DFT results

compound & space group & system & method & remark & result \\
\hline
Cr1 Hf2 N3 & P-3m1, No. 164 & - & DFT-LDA & - & density of states N(E) averaged over approximately E_F ± 0.4 eV 0.353 states/eV per atom; spin polarisation near the Fermi level -7.97 %; maximum site-projected spin moment 1.845 μB \\
Pb1 Si3 & R3m, No. 160 & substitutional P impurity at the Si site (next to 3 Pb and 1 Si), on 1 of 21 sublattice sites & DFT (PBE) & doubtful & density of states N(E) averaged over approximately E_F ± 0.4 eV 0.185 states/eV per atom \\
As1 Ir1 Ni1 & P4/nmm, No. 129 & - & DFT (PBEsol) & - & density of states N(E) averaged over approximately E_F ± 0.4 eV 0.261 states/eV per atom \\
Hf5Ga3 & P63/mcm & neutral Ga interstitial, 32-atom cell & DFT (PBE) & doubtful: the average over energy may be far from the value at the Fermi level itself, and can even change the other way & density of states N(E) averaged over approximately E_F ± 0.4 eV 0.742 states/eV per atom \\
B1 Ni2 & I4/mcm, No. 140 & substitutional P impurity at the B site, on 1 of 8 sublattice sites & DFT (PBE) & - & density of states N(E) averaged over approximately E_F ± 0.4 eV 0.569 states/eV per atom \\
CsCl-type MgAu & - & neutral Au on the Mg site, 32 atoms/cell & DFT (PBEsol) & - & density of states N(E) averaged over approximately E_F ± 0.4 eV 0.298 states/eV per atom \\
FeNiB2 & Amm2 & Al substituting for Ni, 1 in 6 & DFT (PBEsol) & - & density of states N(E) averaged over approximately E_F ± 0.4 eV 0.482 states/eV per atom; spin polarisation near the Fermi level -21.15 %; cell spin magnetic moment 7.198 μB; maximum site-projected spin moment 1.209 μB \\
WTiMo2Te8 & Pmm2 & - & rev-vdW-DF2 & - & density of states N(E) averaged over approximately E_F ± 0.4 eV 0.445 states/eV per atom \\
La7RuPdTe2 & Cm & neutral Ru-on-La antisite (site 1 of 7), 33-atom cell & DFT-LDA & doubtful: the average over energy may be far from the value at the Fermi level itself, and can even change the other way & density of states N(E) averaged over approximately E_F ± 0.4 eV 1.014 states/eV per atom \\
LiLaGa6 & P4/mmm & - & revPBE+D3(BJ) & - & density of states N(E) averaged over approximately E_F ± 0.4 eV 0.400 states/eV per atom \\
C1 Si1 V2 & R-3m, No. 166 & substitutional N impurity at the C site, N doping level: 25% & DFT-LDA & - & density of states N(E) averaged over approximately E_F ± 0.4 eV 0.913 states/eV per atom \\
Ag1 Co1 & R-3m, No. 166 & substitutional Mg impurity at the Ag site, on 1 of 16 sublattice sites & DFT (PBEsol) & - & density of states N(E) averaged over approximately E_F ± 0.4 eV 1.106 states/eV per atom; spin polarisation near the Fermi level -71.76 %; cell spin magnetic moment 26.57 μB; maximum site-projected spin moment 1.784 μB \\
WTiS2Te2 & P-6m2 & Cl substituting for Te, 25% Cl & PBE+D3(BJ) & - & density of states N(E) averaged over approximately E_F ± 0.4 eV 0.433 states/eV per atom; spin polarisation near the Fermi level -6.91 %; cell spin magnetic moment 1.432 μB; maximum site-projected spin moment 0.578 μB \\
double perovskite Ba₂LiOsO₆ & - & substitutional Sb impurity at the Os site, on 1 of 4 sublattice sites & revPBE & doubtful & density of states N(E) averaged over approximately E_F ± 0.4 eV 0.185 states/eV per atom \\
ordered Ta₀.₅Nb₀.₅W₂.₅Mo₀.₅ & R3m, No. 160 & neutral W on the Ta site, 32 atoms/cell & DFT (PBEsol) & - & density of states N(E) averaged over approximately E_F ± 0.4 eV 0.432 states/eV per atom \\
C1 Ge3 Si2 & Imm2, No. 44 & neutral missing Ge atom (next to 4 Si), 30 atoms/cell & DFT (PBE) & - & density of states N(E) averaged over approximately E_F ± 0.4 eV 0.093 states/eV per atom \\
H-phase Ti₂AlC & - & substitutional Zn impurity at the Al site, Zn doping level: 25% & DFT-LDA & - & density of states N(E) averaged over approximately E_F ± 0.4 eV 0.486 states/eV per atom \\
Ge4 Nb1 Ti1 & F222, No. 22 & - & DFT (r2SCAN) & - & density of states N(E) averaged over approximately E_F ± 0.4 eV 0.338 states/eV per atom \\
Fe1 Li1 P1 & P4/nmm, No. 129 & - & DFT (r2SCAN) & - & density of states N(E) averaged over approximately E_F ± 0.4 eV 0.538 states/eV per atom \\
Pt1 S1 Te1 & P-3m1, No. 164 & substitutional Bi impurity at the Te site, on 1 of 8 sublattice sites & rev-vdW-DF2 & - & density of states N(E) averaged over approximately E_F ± 0.4 eV 0.452 states/eV per atom \\
Nb2CSn MAX phase & P63/mmc & neutral C interstitial, 32-atom cell & DFT (r2SCAN) & - & density of states N(E) averaged over approximately E_F ± 0.4 eV 0.475 states/eV per atom \\
C1 Ge2 Si9 & P3m1, No. 156 & substitutional In impurity at the Ge site (next to 3 C and 1 Si), on 1 of 6 sublattice sites & vdW-DF & doubtful: the average over energy may be far from the value at the Fermi level itself, and can even change the other way & density of states N(E) averaged over approximately E_F ± 0.4 eV 0.086 states/eV per atom \\
WC-type TaN & - & neutral H at an interstitial site, 36 atoms/cell & DFT (PBE) & - & density of states N(E) averaged over approximately E_F ± 0.4 eV 0.072 states/eV per atom \\
Ag1 Ir1 & P-6m2, No. 187 & - & revPBE & - & density of states N(E) averaged over approximately E_F ± 0.4 eV 1.035 states/eV per atom \\